Calculated properties

* wurtzite zinc(II) oxide, sulfur-silver pair (SO–AgZn), charge +3, atom: O with 1 S at 1.62 Å and 1 Zn at 2.14 Å, 1.6 Å from the defect: HSE06 ΔSCF on r2SCAN geometries (remark: such values missed their lab check) ΔBE(O 1s) vs. defect-free bulk 3.14 eV
* low-density amorphous InGaZnO₄ (5.53 g/cm³), O atom (neighbours Zn at 1.95 Å (which has 5 O), Zn at 1.97 Å (4 O), In at 2.11 Å (6 O), Zn at 2.30 Å (4 O); 2.5 Å from the defect) at interstitial H (charge -1; as H on metal; nearest metals Zn at 1.7 Å, In at 1.9 Å, Zn at 3.0 Å, Ga at 3.3 Å and Ga at 3.5 Å): r2SCAN ΔSCF (remark: not checked against measurements; a learned potential made the glass; usually not the lowest form at this charge; without the cell's charged background, about 0.2 eV higher per unit of positive charge) ΔBE(O 1s) relative to the O mean in the defect-free film -0.63 eV
* (1̄11) face of monoclinic-phase HfO₂ hydroxylated to 2.3 terminal and 2.3 bridging OH nm⁻² with 2.3 coadsorbed H₂O nm⁻², O atom (in C2H3O2; bonded to C; accepting 3 H bonds from O) of reacted acetic acid (split into C2H3O2 (on Hf) and H (on O)), θ = 0.76 nm⁻²: HSE06 ΔSCF on r2SCAN+rVV10 geometries (remark: not checked against measurements; other products may be lower) O 1s binding energy minus that of O bonded to C in gaseous AcOH -1.56 eV
* Ga₂O₃ in the amorphous state, O atom (neighbours Ga at 1.87 Å (which has 4 O), Ga at 1.89 Å (5 O), Ga at 1.89 Å (4 O); 3.48 Å from the defect) at an O vacancy holding two H (charge 0; as two H on metals; the missing O was bonded to 3 Ga; nearest metals Ga at 1.6 Å, Ga at 1.8 Å, Ga at 2.7 Å, Ga at 2.8 Å and Ga at 3.4 Å): HSE06 ΔSCF on r2SCAN geometries (remark: not checked against measurements; a learned potential made the glass) ΔBE(O 1s) relative to the O mean in the defect-free film 0.97 eV
* amorphous oxide with a metal composition of In:Ga:Zn = 5:1:3, O atom (of those within 4 Å) whose 1s level changes most at an O vacancy (charge 0): HSE06 ΔSCF on r2SCAN geometries (remark: not checked against measurements; a learned potential made the glass; some sites may ionize in a larger cell; some sites aren't minima in HSE06) mean O 1s core-level binding-energy shift over 15 sites (relative to the O mean in the defect-free film) -0.07 eV, ΔBE(O 1s) relative to the O mean in the defect-free film (min of 15 sites) -1.10 eV, maximum ΔEB(O 1s) over 15 sites, referenced to the mean for O in the defect-free film 0.59 eV, intersite spread in the chemical shift of the O 1s photoelectron binding energy (1σ, 15 sites) 0.40 eV
* amorphous oxide with a metal composition of In:Ga:Zn = 2:2:1, O atom (neighbours Ga at 1.86 Å (which has 4 O), Zn at 2.01 Å (4 O), In at 2.11 Å (6 O)), pristine, quenched model 2: LAK ΔSCF on r2SCAN geometries (remark: not checked against measurements; a learned potential made the glass) ΔBE(O 1s) relative to the O mean in the defect-free film -0.31 eV
* alpha-quartz silicon dioxide (space group P3₂21, No. 154), sulfur-sulfur pair (SO–SO), charge +2, atom: O with 2 Si at 1.58 to 1.64 Å, 3.1 Å from the defect: HSE06 ΔSCF on r2SCAN geometries (remark: such values missed their lab check) ΔBE(O 1s) vs. defect-free bulk 2.06 eV
* orthorhombic Hf0.5Zr0.5O2(100) on amorphous Al2O3, O atom (bonded to 3 Al at 1.76 to 1.88 Å; 4.9 Å into the amorphous Al2O3 from the interface) in a stack: r2SCAN ΔSCF on HSE06 geometries (remark: atoms' shifts narrowly missed their lab check; one small model of the interface; the alloy is an ordered stand-in; includes this model's interface dipole) O 1s XPS chemical shift referenced to the mean line in the interior of the orthorhombic Hf₀.₅Zr₀.₅O₂ 0.39 eV